DFT results

According to PET-OMat-S (machine-learned potential), SrPbPBr [R3m, #160] has a formation energy per atom of -1.16 eV/atom.

According to rev-vdW-DF2, ZrTiSe2Te2 [P-3m1] has a formation energy per atom of -1.04 eV/atom.